| Formula | Symmetry | Method | Average distance d_avg from Ti to the 7 nearest atoms [Å] |
|---|---|---|---|
| TiWO4 | Pc, #7 | r2SCAN | 2.060 |